Simulation summary

DFT (r2SCAN) gives V_O–H complex near the a-Al₂O₃/a-SiO₂ interface (a-SiO₂ side of interface 1, d = 0.5 Å) (remark: one site in one model; includes a wider rearrangement of the stack; the passivant doesn't stay bonded at the defect; an unsure charge correction; its depth differs with its charge; not checked against measurements) an E_B, positive when bound, relative to interstitial H 4.3 Å deep in amorphous SiO₂, E_F = E_VBM of amorphous Al₂O₃ of 0.16 eV.